* tetragonal Ni6AlGe (P4/mmm, #123): DFT-r2SCAN V/N 11.0 Å³ per atom
* NaGdTiO4 (Pbcm): DFT-HSE06 calculated bandgap 4.23 eV